Computed values

When Mg on W's site at the ⟨100⟩ edge dislocation in W (Im-3m) (Burgers vector ⟨100⟩, line along ⟨011⟩, glide plane (011), one defect per 8.9 Å of line) is calculated with RPBE on PBEsol geometries (remark: the same calculation in r2SCAN missed its lab check), the defect–dislocation binding energy, positive for attraction is 1.10 eV.
We ran r²SCAN on O on As's site at the As core of the 30° Shockley partial in AlAs (#216) (Burgers vector 1/6⟨112⟩, line along ⟨110⟩, glide plane (111), core structure: glide set, with its core atoms paired along the line, one defect per 16.1 Å of line) (remark: this method missed its lab check in Si; includes the potential of a charged line, which depends on the cell) and found that its dislocation binding energy with the Fermi level at the middle of the band gap, positive if attractive, defect charge +1 in the bulk and -1 at the dislocation core is 2.27 eV, its dislocation binding energy of the defect with charge +1, positive if attractive is 0.66 eV and its dislocation binding energy of the defect with charge -1, positive if attractive is 2.89 eV.
We ran r²SCAN on B on C's site at the perfect 60° dislocation in C (Fd-3m) (Burgers vector 1/2⟨110⟩, line along ⟨110⟩, glide plane (111), core structure: glide set, with a 5/7 ring and its core atoms paired along the line, one defect per 10.1 Å of line) (remark: this method missed its lab check in Si) and found that its dislocation binding energy of the defect with charge -1, positive if attractive is 1.38 eV.
When Ge on Ga's site at the As core of the 90° Shockley partial in GaAs (#216) (Burgers vector 1/6⟨112⟩, line along ⟨110⟩, glide plane (111), core structure: glide set, with the double-period reconstruction, one defect per 16.0 Å of line) is calculated with HSE06 on r2SCAN geometries (remark: the same calculation in r2SCAN missed its lab check in Si; includes the potential of a charged line, which depends on the cell), the dislocation binding energy with the Fermi level at the middle of the band gap, positive if attractive, defect charge +1 in the bulk and -1 at the dislocation core is 0.02 eV and the dislocation binding energy of the defect with charge +1, positive if attractive is -0.04 eV.
When interstitial Cu at the B core of the 30° Shockley partial in BP (F-43m) (Burgers vector 1/6⟨112⟩, line along ⟨110⟩, glide plane (111), core structure: glide set, with its core atoms paired along the line, one defect per 12.8 Å of line) is calculated with r²SCAN (remark: this method missed its lab check in Si; includes the potential of a charged line, which depends on the cell), the dislocation binding energy of the defect with charge +1, positive if attractive is 1.90 eV.
When S on Zn's site at the S core of the 30° Shockley partial in ZnS (#216) (Burgers vector 1/6⟨112⟩, line along ⟨110⟩, glide plane (111), core structure: glide set, unreconstructed, one defect per 15.2 Å of line) is calculated with r²SCAN (remark: this method missed its lab check in Si; the clean core has a lower form, which was corrected for; the core shifts or is rebuilt, so it depends on the defects' spacing), the dislocation binding energy of the defect with charge 0, positive if attractive is 1.25 eV, the dislocation binding energy of the defect with charge +1, positive if attractive is 1.99 eV, the dislocation binding energy of the defect with charge -1, positive if attractive is 0.50 eV and the dislocation binding energy of the defect with charge -2, positive if attractive is 0.34 eV.
When Mg on Ga's site at the Ga core of the 30° Shockley partial in GaSb (#216) (Burgers vector 1/6⟨112⟩, line along ⟨110⟩, glide plane (111), core structure: glide set, with its core atoms paired along the line, one defect per 17.3 Å of line) is calculated with r²SCAN (remark: this method missed its lab check in Si; includes the potential of a charged line, which depends on the cell), the defect–dislocation binding energy at EF = EV + 0.09 eV, positive for attraction is 0.22 eV and the defect–dislocation binding energy at EF = EV + 0.36 eV, positive for attraction is 0.22 eV.
We ran HSE06 on r2SCAN geometries on interstitial Ag at the Frank partial of interstitial type in Si (#227) (Burgers vector 1/3⟨111⟩, line along ⟨110⟩, fault plane (111), core structure: 5/7 ring, with every atom fourfold, one defect per 15.4 Å of line) (remark: the same calculation in r2SCAN missed its lab check) and found that its defect–dislocation binding energy at EF = EV + 0.19 eV, positive for attraction is 0.94 eV and its defect–dislocation binding energy at EF = EV + 0.8 eV, positive for attraction is 1.17 eV.
We ran dielectric-dependent r2SCAN hybrid on r2SCAN geometries on Ti on Si's site at the Si core of the 30° Shockley partial in SiC (#216) (Burgers vector 1/6⟨112⟩, line along ⟨110⟩, glide plane (111), core structure: glide set, with its core atoms paired along the line, one defect per 12.3 Å of line) (remark: the same calculation in r2SCAN missed its lab check in Si) and found that its dislocation binding energy of the defect with charge 0, positive if attractive is 0.66 eV.
When Ti on Nb's site at the 1/2⟨111⟩ edge dislocation in Nb (#229) (b = 1/2⟨111⟩, line direction ⟨112⟩, slip plane (110), defect spacing of 8.0 Å along the line) is calculated with PBEsol (remark: the same calculation in r2SCAN missed its lab check in other metals), the defect–dislocation binding energy, positive for attraction is 0.30 eV.
We ran r2SCAN on PBEsol geometries on Re on Ir's site at the 1/2⟨110⟩ 60° dislocation in Ir (#225) (b = 1/2⟨110⟩, line direction ⟨110⟩, slip plane (111), defect spacing of 8.1 Å along the line) (remark: this method missed its lab check in other metals) and found that its defect–dislocation binding energy, positive for attraction is 0.28 eV.
When interstitial Cu at the threading edge (a-type) dislocation in GaN (#186) (Burgers vector 1/3⟨11-20⟩, line along [0001], glide plane (1-100), core structure: 8 ring, one defect per 10.4 Å of line) is calculated with HSE06 on r2SCAN geometries (remark: the same calculation in r2SCAN missed its lab check in Si; the clean core has a lower form, which was corrected for; the core shifts or is rebuilt, so it depends on the defects' spacing), the dislocation binding energy of the defect with charge +1, positive if attractive is 4.28 eV.
When Sn on In's site at the In core of the 30° Shockley partial in InP (F-43m) (Burgers vector 1/6⟨112⟩, line along ⟨110⟩, glide plane (111), core structure: glide set, with its core atoms paired along the line, one defect per 16.7 Å of line) is calculated with HSE06 on r2SCAN geometries (remark: the same calculation in r2SCAN missed its lab check in Si; includes the potential of a charged line, which depends on the cell), the dislocation binding energy of the defect with charge +1, positive if attractive is 0.75 eV.
When interstitial Na at the perfect basal screw dislocation in ZnO (#186) (Burgers vector 1/3⟨11-20⟩, line along ⟨11-20⟩, core structure: shuffle set, in the middle of a six-membered ring, one defect per 12.9 Å of line) is calculated with HSE06 on r2SCAN geometries (remark: the same calculation in r2SCAN missed its lab check in Si), the dislocation binding energy of the defect with charge +1, positive if attractive is 0.31 eV.
We ran dielectric-dependent r2SCAN hybrid on r2SCAN geometries on interstitial B at the 30° Shockley partial in Ge (#227) (Burgers vector 1/6⟨112⟩, line along ⟨110⟩, glide plane (111), core structure: glide set, with its core atoms paired along the line, one defect per 16.1 Å of line) (remark: the same calculation in r2SCAN missed its lab check in Si; an electronic state is unsure) and found that its dislocation binding energy with the Fermi level at the middle of the band gap, positive if attractive, defect charge +1 in the bulk and -1 at the dislocation core is 1.60 eV.